With HSE06 ΔSCF on r2SCAN+rVV10 geometries, we obtain for a C atom (bonded to 3 H and C; one of 3 alike) of intact adsorbed AlEt3 on α-cristobalite SiO<sub>2</sub>(101) surface with 4.9 single silanol groups per nm² (θ = 0.61 nm⁻²) (remark: its lab check passed, but had no case like this) a C 1s binding energy (referenced to the vacuum level of the adsorbate-free surface, calibrated to one measured line) of 289.44 eV. Calculations on a C atom (bonded to 2 O and C) of intact adsorbed EtCOOH on clean Ru(0001) (θ = 0.99 nm⁻²) with RPBE ΔSCF on r2SCAN+rVV10 geometries (remark: its lab check passed, but had no case like this) yield a C 1s core-level binding energy (CLBE, Fermi-level reference, aligned to one measured peak) of 287.31 eV.